Computed values

We ran PBEsol ΔSCF on r²SCAN+rVV10 geometries on an N atom (bonded to 2 C and W, and to Si of the surface; one of 2 alike) of intact adsorbed W(NtBu)2(NMe2)2 on clean β-Si$_3$N$_4$(0001) surface (θ = 0.67 nm⁻²) (remark: its lab check passed, but had no case like this; the surface is metastable, as it has a lower form; partly dissociated, with a bond stretched by over 18%) and found that its N 1s core ionization energy (relative to the vacuum level of the surface with no adsorbate, calibrated using one experimental peak) is 404.95 eV and its N 1s binding energy shift relative to the substrate peak is 2.14 eV.